Simulation summary

compound & system & functional & remark & result \\
\hline
gaseous AlMe2(NMe2) & name: (dimethylamido)dimethylaluminium & r²SCAN-D4//ωB97X-D3(BJ) & this method's mean absolute error is over its lab check's limit & vertical ionization potential 7.94 eV \\
gaseous ClO2F & name: fluorodioxochlorine & B2GP-PLYP-D3(BJ)//ωB97X-D3(BJ) & not checked against measurements & vertical ionization potential 13.01 eV; first adiabatic ionization energy (cation fragmented but still loosely held together) 12.31 eV; EA (vertical) 0.16 eV; adiabatic electron affinity (anion strongly elongated) 2.41 eV; anion VDE (highly stretched anion) 4.22 eV \\
gaseous RuI2(CO) & name: carbonyldiiodoruthenium & r²SCAN-D4//ωB97X-D3(BJ) & not checked against measurements & vertical ionization potential 8.32 eV; AEA 3.16 eV \\
gaseous GeCl(NMe2) & name: chloro(dimethylamido)germanium & ωB97M-V//ωB97X-D3(BJ) & not checked against measurements & vertical ionization potential 8.95 eV; ionization energy (adiabatic) 8.33 eV; EA (vertical) 0.10 eV; AEA 0.54 eV; vertical detachment energy of the anion 1.33 eV \\
gaseous Co(CO)(NO) & name: carbonyl(nitrosyl)cobalt & PBE0-D3(BJ)//ωB97X-D3(BJ) & not a one-electron transition, so may not be a spectrum's first strong band & vertical ionization potential 7.66 eV \\
gaseous Sc(MeCp)2 & name: bis(methylcyclopentadienyl)scandium & PBE0-D3(BJ)//ωB97X-D3(BJ) & not checked against measurements & vertical ionization potential 5.04 eV; ionization energy (adiabatic) 4.96 eV \\
gaseous Ge(CH2tBu)Cl3 & name: trichloro(neopentyl)germane & ωB97M-V//ωB97X-D3(BJ) & not checked against measurements & vertical ionization potential 10.65 eV; AEA 1.26 eV; vertical detachment energy of the anion 3.11 eV \\
gaseous LiCl & name: lithium chloride & ωB97M-V//ωB97X-D3(BJ) & not checked against measurements & vertical ionization potential 9.98 eV; ionization energy (adiabatic) 9.68 eV; EA (vertical) 0.38 eV; vertical detachment energy of the anion 0.46 eV \\